At the transition-state theory on HSE06-D3(BJ)//r2SCAN+rVV10 level, (2,4-dimethylpentadienyl)(ethylcyclopentadienyl)ruthenium adsorbed on a-WO3 surface (4.1 OH nm⁻²) representing the native oxide of tungsten (cell footprint 1.46 nm², gas pressure set to 10 Pa) (remark: not checked against measurements; one patch of a glass that a learned potential made) shows a log10 θ_eq of the intact molecule at 250 °C, neglecting reactions of -4.1. At the ωB97M-V//r2SCAN+rVV10 level, diethylzinc adsorbed on amorphous HfO2 surface bearing 6.7 OH groups per nm² (1.19 nm² supercell) (remark: not checked against measurements; one patch of a glass that a learned potential made) shows a non-dissociative adsorption energy (negative if bound) of -1.09 eV. At the RPBE//r2SCAN+rVV10 level, the reaction Co(CO)2* + H2 → Co(CO)(H2)* + CO on TiN(111), with a full layer of O in the places of the next N, and H on one O in three, carrying the product of O-H* + CoCp(CO)2 → O-Co(CO)2* + CpH (0.93 nm² supercell) (remark: not checked against measurements; includes a rearrangement of the surface; the precursor's own reaction is doubtful) shows an energy barrier with respect to the adsorbed state of 1.30 eV. At the r2SCAN+rVV10 level, the reaction MoO2Cl2 → MoO2Cl* + Cl* at a full inhibitor layer of butylphosphonic acid (bound by BuPO3H2 → PC4H10O3* + H*; 2.8 per nm²) on wurtzite CoO(0001) with 5.7 bridging OH per nm² (a model of cobalt's native oxide) (1.40 nm² cell) (remark: not checked against measurements) shows an E_TS relative to the separated reactants of -0.01 eV, an energy barrier with respect to the adsorbed state of 1.13 eV, an increase in TS energy caused by the inhibitor, relative to the uninhibited surface, each at its best site of 2.47 eV and an energy of the adsorbed products relative to the separated reactants of -0.83 eV. At the transition-state theory on optB88-vdW//r2SCAN+rVV10 level, the reaction O-H* + Si(nBu)(OH)3 → O-Si(nBu)(OH)2* + H2O (Si(nBu)(OH)3 = butyltrihydroxysilane) on amorphous SiO2 surface bearing 4.1 OH groups per nm² (cell footprint 1.45 nm², gas pressure set to 10 Pa) (remark: not checked against measurements; one patch of a glass that a learned potential made; the slab has a lower form; with estimated vibrations) shows a −k_B d ln k_des/d(1/T) of the gaseous product at 250 °C of 0.54 eV and a decadic logarithm of the rate constant for release of the gaseous product from the surface in s⁻¹ at 250 °C of 9.3. At the optB88-vdW//r2SCAN+rVV10 level, the reaction O-H* + MoCl5 → O-MoCl4* + HCl at a full inhibitor layer of trimethoxy(propyl)silane (bound by Si(nPr)(OMe)3 + H* → SiC5H13O2* + CH4O; 2.3 per nm²), less one molecule per cell, on hydroxylated (-111) surface of monoclinic ZrO2, with 4.5 bridging OH groups per nm² (1.33 nm² supercell) (remark: not checked against measurements; other bonds change too) shows an E_TS relative to the separated reactants of -2.59 eV, an increase in TS energy caused by the inhibitor, relative to the uninhibited surface, each at its best site of -0.71 eV, an energy of the adsorbed products relative to the separated reactants of -2.86 eV and a reaction energy between isolated reactants and isolated products of -2.57 eV. At the rev-vdW-DF2//r2SCAN+rVV10 level, bis(cyclopentadienyl)dimethylhafnium adsorbed on a full inhibitor layer of trimethoxy(propyl)silane (bound by Si(nPr)(OMe)3 → SiC6H15O3* + ½ H2; 1.9 per nm²) on bare (0001) face of ruthenium (1.57 nm² supercell) (remark: not checked against measurements) shows a non-dissociative adsorption energy (negative if bound) of -0.57 eV. At the transition-state theory on r2SCAN+rVV10 level, the reaction Hf(NMe2)4 → C8H23HfN4* + H* (by C-H scission; Hf(NMe2)4 = tetrakis(dimethylamido)hafnium) at a full inhibitor layer of imidazole (bound by imidazole → C3H3N2* + ½ H2; 6.1 per nm²) on bare (110) face of tungsten (cell footprint 1.48 nm², gas pressure set to 10 Pa) (remark: not checked against measurements; from a constrained structure, not a true saddle; the inhibitors move aside, over an unknown barrier; with estimated vibrations) shows a log10 of the prefactor of the reaction from the adsorbed state in s⁻¹ at 250 °C of 8.5 and a base-10 logarithm of the unimolecular rate constant from the adsorbed state in s⁻¹ at 250 °C of -20.7. At the transition-state theory on rev-vdW-DF2//r2SCAN+rVV10 level, H2O adsorbed on a full inhibitor layer of acetic acid (bound by AcOH → C2H3O2* + H*; 3.2 per nm²) on bare (001) face of TiSi2 in the C54 structure (Strukturbericht notation) (1.57 nm² supercell) (remark: r2SCAN+rVV10 missed its lab check on layers' densities and losses; includes a rearrangement of the surface; the slab has a lower form) shows an E_a(molecular desorption, 250 °C) in the Arrhenius rate law of 0.65 eV, a log10(k_des/s⁻¹) for molecular desorption at 150 °C of 8.7, a log10(k_des/s⁻¹) for molecular desorption at 250 °C of 10.2, a log10(k_des/s⁻¹) for molecular desorption at 350 °C of 11.2 and a log10(k_des/s⁻¹) for molecular desorption at 450 °C of 11.9. According to optB88-vdW//r2SCAN+rVV10, the reaction Ru(tmm)(CO)3 → Ru(tmm)(CO)2* + CO* (Ru(tmm)(CO)3 = tricarbonyl(trimethylenemethane)ruthenium) at a full inhibitor layer of imidazole (bound by imidazole → C3H3N2* + ½ H2; 6.1 per nm²) on bare Cu(111) (1.48 nm² cell) (remark: not checked against measurements; a higher saddle may lie on the way; a surface atom is drawn up, over an unknown barrier; from a constrained structure, not a true saddle) has an E_TS relative to the separated reactants of 1.96 eV, an energy barrier with respect to the adsorbed state of 2.52 eV and an increase in TS energy caused by the inhibitor, relative to the uninhibited surface, each at its best site of 2.00 eV. According to transition-state theory on HSE06-D3(BJ)//r2SCAN+rVV10, the reaction O-H* + MoO2Cl2 → O-MoO2Cl* + HCl at a full inhibitor layer of octylphosphonic acid (bound by OctPO3H2 → OctPO3H2*; 4.5 per nm²), less one molecule per cell, on amorphous Al2O3 with 7.2 OH per nm² (1.11 nm² cell, gas at 10 Pa) (remark: not checked against measurements; from a constrained structure, not a true saddle; one patch of a glass that a learned potential made; the reference layer relaxed to a lower form; the slab has a lower form; the top may be a constrained point on the way into the layer; with estimated vibrations) has a common logarithm of the net per-site reaction rate in s⁻¹ at 250 °C, competition from other reactions ignored of -3.0, a common logarithm of the net per-site reaction rate in s⁻¹ at 400 °C, competition from other reactions ignored of -2.4 and a common logarithm of the net per-site reaction rate in s⁻¹ at 550 °C, competition from other reactions ignored of -2.0. At the transition-state theory on optB88-vdW//r2SCAN+rVV10 level, the reaction Ru(EtCp)2 → C14H17Ru* + H* (by C-H scission; Ru(EtCp)2 = bis(ethylcyclopentadienyl)ruthenium) at a full inhibitor layer of aniline (bound by aniline → C6H6N* + ½ H2; 3.0 per nm²) on bare (111) face of rhodium (cell footprint 0.99 nm², gas pressure set to 10 Pa) (remark: not checked against measurements; assumes that the H is carried off; crowded by its periodic images; its electronic state is in doubt; r2SCAN+rVV10's magnetism here may be an artefact; with estimated vibrations) shows a common logarithm of the net per-site reaction rate in s⁻¹ at 150 °C, competition from other reactions ignored of -7.3, a common logarithm of the net per-site reaction rate in s⁻¹ at 250 °C, competition from other reactions ignored of -4.8 and a common logarithm of the net per-site reaction rate in s⁻¹ at 350 °C, competition from other reactions ignored of -4.2.